Simulation summary

compound  system  theory  remark  core-level Co 2p3/2 binding energy (from the Fermi level, calibrated to one measured line) [eV]
clean CoSi₂(111) surface with Si–Co–Si trilayer termination  surface Co atom (bonded to 7 Si, and to Si of the adsorbate; 0.4 Å below the adsorbate-free surface's top heavy atom) beside reacted SiH3(NiPr2) (split into C6H16NSi (on Co and Si) and H (on Co and Si)), coverage 0.91 per nm²  PBEsol ΔSCF on r2SCAN+rVV10 geometries  its lab check passed, but had no case like this; its calibration, in a metal, may not carry over; other products may be lower  778.69